PBEsol run on SrMgIn3 (No. 119) finished: relative temperature coefficient of the electron-phonon resistivity, d(ln ρ)/dT, at 300 K = 0.34 % per K
PBEsol run on YbNi2P2 (No. 139) finished: relative temperature coefficient of the electron-phonon resistivity, d(ln ρ)/dT, at 300 K = 0.38 % per K
PBEsol run on ScZnGa2 (No. 123) finished: relative temperature coefficient of the electron-phonon resistivity, d(ln ρ)/dT, at 300 K = 0.37 % per K
PBEsol run on LiRh3 (No. 44) finished: relative temperature coefficient of the electron-phonon resistivity, d(ln ρ)/dT, at 300 K = 0.37 % per K
PBEsol run on ZrCuSiP (No. 129) finished: relative temperature coefficient of the electron-phonon resistivity, d(ln ρ)/dT, at 300 K = 0.42 % per K
PBEsol run on alpha-ThSi2-type LaSi2 finished: relative temperature coefficient of the electron-phonon resistivity, d(ln ρ)/dT, at 300 K = 0.38 % per K
PBEsol run on Hf2CS MAX phase (P63/mmc) finished: relative temperature coefficient of the electron-phonon resistivity, d(ln ρ)/dT, at 300 K = 0.42 % per K
PBEsol run on CaPdBN (No. 129) finished: relative temperature coefficient of the electron-phonon resistivity, d(ln ρ)/dT, at 300 K = 0.45 % per K